First-principles data

PBEsol+DMFT run on Mo4Pt (R-3m) finished: largest long-lived d-shell local moment in the paramagnetic state = 0.104 μ_B, largest instantaneous d-shell magnetic moment = 1.750 μ_B, mass enhancement m*/m = 1.097
PBEsol+DMFT run on Y2RuSi (Amm2) finished: largest long-lived d-shell local moment in the paramagnetic state = 0.059 μ_B, largest instantaneous d-shell magnetic moment = 1.460 μ_B, mass enhancement m*/m = 1.044
PBEsol+DMFT run on MnPtBr6 (R-3) (remark: not the ground state) finished: largest long-lived d-shell local moment in the paramagnetic state = 4.806 μ_B, largest instantaneous d-shell magnetic moment = 4.827 μ_B
PBEsol+DMFT run on NiAuSn2 (P-3m1) finished: largest long-lived d-shell local moment in the paramagnetic state = 0.072 μ_B, largest instantaneous d-shell magnetic moment = 0.957 μ_B, mass enhancement m*/m = 1.145